Crystal; Space group; System; experiment; Functional; Remark; Result
AgPt2ScO4; Immm; -; -; MACE-MPA-0 (machine-learned potential); doubtful: it relaxed to a cell whose proportions differ from the given one's by over 8%; E_form -1.16 eV/atom
O3-lithium chromium oxide; -; -; a = 2.9, c = 14.43 Å (O3); DFT (PBEsol); not the ground state; "calculated density 4.348 g/cm3; average nearest-neighbor distance 2.023 angstrom; a-axis lattice constant 2.913 angstrom; cell parameter along the c axis 14.18 angstrom; average distance from the Cr site to its 6 nearest neighbors 1.988 angstrom"
TaMoCo2; Cmmm; -; -; DFT (PBE); doubtful: the k-mesh, or the interpolation on it, may be too coarse; "DOS within ~0.2 eV of EF 0.975 states/eV per atom; average Fermi velocity 3.766 10⁵ m/s"
Ti2Pt2GeSi; P-4m2; -; -; DFT-LDA; -; θD from elastic constants 352.7 K
Al2Mo; P-3m1; -; -; DFT (PBEsol); without LO-TO splitting; top zone-centre optical mode 407 cm^-1
VSTe; P-3m1; -; -; PBE+D3(BJ); -; "calculated density 5.775 g/cm3; average nearest-neighbor distance 2.451 angstrom; a-axis lattice constant 3.351 angstrom; cell parameter along the c axis 12.45 angstrom; average distance from the V site to its 6 nearest neighbors 2.514 angstrom"
CdMnSe2; Pm; -; -; mBJ; -; calculated bandgap energy 2.13 eV
HfZr2S6; -; two-dimensional crystal, uniaxial ΔL/L0 = +1.5% along the in-plane direction orthogonal to a shortest lattice vector; -; DFT (PBEsol); -; CBM depth below vacuum 5.29 eV
LiNb2O5; Cmmm; -; -; r2SCAN meta-GGA; -; DOS within ~0.2 eV of EF 0.201 states/eV per atom
K2SnTe3; Cmce; -; -; DFT (PBEsol); -; calculated bandgap energy 0.91 eV
Hf2TiO6; Immm; -; -; DFT (PBE); -; "a-axis lattice constant 3.551 angstrom; b 4.999 angstrom; cell parameter along the c axis 10.56 angstrom; calculated density 8.871 g/cm3; average nearest-neighbor distance 2.135 angstrom"
MoSnTe4; P2/m; -; -; rSCAN; -; DOS within ~0.2 eV of EF 0.597 states/eV per atom
Ru2CoAgAl4; R-3m; -; -; RPBE; doubtful: it includes the strain energy of another functional's geometry; E_form -0.45 eV/atom
In3Ga2NSb4; R3m; -; -; PET-OMAD-S (machine-learned potential); -; volume per atom 27.9 Å3/atom
Ga4SeS3; P-6m2; -; -; rev-vdW-DF2; -; mh* (harmonic average over directions) 0.314 m_0
Fe13Si3; Pm-3m; -; -; SevenNet-0 (machine-learned potential); -; "GH 53.58 GPa; Hill-averaged Young's modulus 145.8 GPa; C11 197.6 GPa; C12 162.1 GPa; C44 107.5 GPa; Poisson's ratio (Hill) 0.360"